First-principles data

Task: estimate the LAK on r²SCAN geometries result for an O atom (bonded to 2 In and 2 Zn; 3.53 Å from the defect) at interstitial H (charge +1; as a hydroxyl; nearest metals Zn at 2.5 Å, In at 2.8 Å, In at 2.8 Å, Ga at 3.0 Å and In at 3.1 Å) in amorphous InGaZnO4 (cooled at 270 K/ps) (remark: such values missed their lab check; a learned potential made the glass).
Answer: electric quadrupole coupling constant C_Q of the O-17 nucleus 2.83 MHz

Task: estimate the r²SCAN result for an O atom (bonded to 4 Zn; 3.93 Å from the defect) at an O vacancy holding two H (charge +2; as one H on metal and a hydroxyl; the missing O was bonded to 2 Ga and 1 Zn; nearest metals Ga at 1.7 Å, Ga at 2.1 Å, Zn at 2.2 Å, Zn at 3.3 Å and Zn at 3.5 Å) in amorphous GaZnO_x (Ga/Zn = 1/1) (remark: such values missed their lab check; a learned potential made the glass).
Answer: electric quadrupole coupling constant C_Q of the O-17 nucleus 1.79 MHz and EFG asymmetry parameter η 0.84